[r2SCAN molecular dynamics] clean Si(100)-p(2×2) buckled-dimer surface after addition of 1.7 Br atoms per nm², recoil ejection of SiBr from the surface, entire SiBr fragment knocked perpendicularly away from the surface, initially held by 3 Si–Si bonds with its Si atom 2.08 Å lower than the highest atom, lateral cell area 1.18 nm², 0 K (remark: this method missed its lab check on differences between elements' cohesive energies; a weaker kick already tears the group apart; the threshold for a recoil of one of its atoms alone could be quite different): threshold recoil energy = 16.5 eV, ratio of the threshold recoil energy to the frozen-atom removal energy = 2.75
[r2SCAN molecular dynamics] HCl-dosed clean amorphous HfO2, 2.5 HCl/nm², recoil ejection of Hf from the surface, outward kick perpendicular to the surface on the Hf atom (5 Hf-O plus 2 Hf-Cl surface bonds, 1.56 Å below the top atom), 1.19 nm² supercell at 0 K (remark: not checked against measurements; may be off, as the trajectory didn't conserve energy well; it passes close to another atom; a learned potential made the glass): threshold recoil energy (at which the Hf leaves as HfClO(OH)) = 18.6 eV
[r2SCAN molecular dynamics] clean Al(111) surface after addition of 4.8 F/nm², recoil ejection of AlF from the surface, entire AlF fragment knocked perpendicularly away from the surface, initially held by 3 Al–F bonds with its Al atom 1.63 Å lower than the highest atom, lateral cell area 0.83 nm², 0 K (remark: this method missed its lab check on differences between elements' cohesive energies; the threshold for a recoil of one of its atoms alone could be quite different): threshold recoil energy = 9.44 eV, ratio of the threshold recoil energy to the frozen-atom removal energy = 1.38